Simulation summary

| Compound | Symmetry | Method | Result |
|---|---|---|---|
| tetragonal As1 Ba1 P1 Pd2 | I4/mmm, #139 | r²SCAN | mean Bader basin volume (Ba) 24.1 Å³; mean Bader basin volume (Pd) 19.4 Å³; mean Bader basin volume (As) 21.6 Å³; mean Bader basin volume (P) 18.2 Å³ |
| La2Zn5Al3 | Ibam | r²SCAN | mean Bader basin volume (La) 23.2 Å³; mean Bader basin volume (Zn) 21.1 Å³; mean Bader basin volume (Al) 15.3 Å³ |
| Ca3Ti2Si4O14 | C2/c | r2SCAN+U | mean Bader basin volume (Ca) 12.3 Å³; mean Bader basin volume (Ti) 8.3 Å³; mean Bader basin volume (Si) 2.8 Å³; mean Bader basin volume (O) 15.0 Å³ |
| hexagonal ordered SrTe0.5S0.5 | P63/mmc, #194 | r2SCAN+rVV10 | mean Bader basin volume (Sr) 19.9 Å³; mean Bader basin volume (Te) 50.1 Å³; mean Bader basin volume (S) 38.2 Å³ |
| monoclinic Pr4 S22 Y11 | C2/m, #12 | r²SCAN | mean Bader basin volume (Pr) 19.7 Å³; mean Bader basin volume (Y) 14.6 Å³; mean Bader basin volume (S) 29.7 Å³ |
| orthorhombic Au2 Co2 Zr7 | Imm2, #44 | r²SCAN | mean Bader basin volume (Zr) 17.2 Å³; mean Bader basin volume (Co) 22.0 Å³; mean Bader basin volume (Au) 28.4 Å³ |
| orthorhombic Al1 As2 Li1 Na2 | Cmce, #64 | r²SCAN | mean Bader basin volume (Na) 10.3 Å³; mean Bader basin volume (Li) 3.5 Å³; mean Bader basin volume (Al) 7.8 Å³; mean Bader basin volume (As) 45.4 Å³ |
| monoclinic Ga1 Se2 Te1 Y4 | P2/m, #10 | r2SCAN+rVV10 | mean Bader basin volume (Y) 16.6 Å³; mean Bader basin volume (Ga) 34.6 Å³; mean Bader basin volume (Te) 38.2 Å³; mean Bader basin volume (Se) 32.9 Å³ |
| orthorhombic Ag1 Ba3 F7 | Cmcm, #63 | r²SCAN | mean Bader basin volume (Ag) 18.7 Å³; mean Bader basin volume (Ba) 23.6 Å³; mean Bader basin volume (F) 15.0 Å³ |
| MgPdPtCu | F-43m | r²SCAN | mean Bader basin volume (Mg) 5.0 Å³; mean Bader basin volume (Pd) 18.3 Å³; mean Bader basin volume (Pt) 22.2 Å³; mean Bader basin volume (Cu) 11.5 Å³ |
| Ba2NiFe10Sn2O22 | P-3m1 | r2SCAN+U | mean Bader basin volume (Ba) 23.0 Å³; mean Bader basin volume (Ni) 8.3 Å³; mean Bader basin volume (Fe) 8.2 Å³; mean Bader basin volume (Sn) 9.9 Å³; mean Bader basin volume (O) 12.8 Å³ |
| tetragonal Ba2 Cu3 Mg1 Sn4 | P-4m2, #115 | r²SCAN | mean Bader basin volume (Ba) 26.9 Å³; mean Bader basin volume (Mg) 7.6 Å³; mean Bader basin volume (Cu) 19.5 Å³; mean Bader basin volume (Sn) 31.8 Å³ |
| orthorhombic Br8 Mg1 Sn3 | C222, #21 | r2SCAN+rVV10 | mean Bader basin volume (Mg) 6.0 Å³; mean Bader basin volume (Sn) 23.2 Å³; mean Bader basin volume (Br) 39.5 Å³ |
| orthorhombic Se2 Sn3 Te1 | Immm, #71 | r2SCAN+rVV10 | mean Bader basin volume (Sn) 24.4 Å³; mean Bader basin volume (Te) 36.1 Å³; mean Bader basin volume (Se) 30.7 Å³ |
| triclinic Ca5 Ge3 O11 | P-1, #2 | r²SCAN | mean Bader basin volume (Ca) 12.1 Å³; mean Bader basin volume (Ge) 8.1 Å³; mean Bader basin volume (O) 15.9 Å³ |
| Pd2IrTe2 | Ibam | r²SCAN | mean Bader basin volume (Pd) 18.0 Å³; mean Bader basin volume (Ir) 18.3 Å³; mean Bader basin volume (Te) 22.0 Å³ |
| hexagonal C1 N6 Sc1 Si4 Y1 | P63mc, #186 | r²SCAN | mean Bader basin volume (Y) 15.2 Å³; mean Bader basin volume (Sc) 8.7 Å³; mean Bader basin volume (Si) 3.3 Å³; mean Bader basin volume (C) 16.4 Å³; mean Bader basin volume (N) 15.5 Å³ |
| orthorhombic Al3 Co5 | Cmmm, #65 | r²SCAN | mean Bader basin volume (Co) 15.1 Å³; mean Bader basin volume (Al) 5.3 Å³ |
| hexagonal Ga4 La1 Pt6 | P-6m2, #187 | r²SCAN | mean Bader basin volume (La) 20.0 Å³; mean Bader basin volume (Pt) 19.8 Å³; mean Bader basin volume (Ga) 11.4 Å³ |
| monoclinic Ag2 Au1 Te2 | C2/m, #12 | r2SCAN+rVV10 | mean Bader basin volume (Ag) 19.7 Å³; mean Bader basin volume (Au) 24.7 Å³; mean Bader basin volume (Te) 28.1 Å³ |
| BaMo3O10 | P21/c | r²SCAN | mean Bader basin volume (Ba) 24.1 Å³; mean Bader basin volume (Mo) 9.1 Å³; mean Bader basin volume (O) 14.3 Å³ |
| monoclinic Ca3 Co1 O6 | C2, #5 | r2SCAN+U | mean Bader basin volume (Ca) 11.5 Å³; mean Bader basin volume (Co) 6.3 Å³; mean Bader basin volume (O) 14.2 Å³ |
| monoclinic Ag1 Al2 Ba2 | C2/c, #15 | r²SCAN | mean Bader basin volume (Ba) 32.0 Å³; mean Bader basin volume (Ag) 35.8 Å³; mean Bader basin volume (Al) 28.7 Å³ |
| monoclinic ordered Rb0.5K1.5AuBi | Pm, #6 | r2SCAN+rVV10 | mean Bader basin volume (Rb) 30.5 Å³; mean Bader basin volume (K) 24.4 Å³; mean Bader basin volume (Au) 37.5 Å³; mean Bader basin volume (Bi) 51.6 Å³ |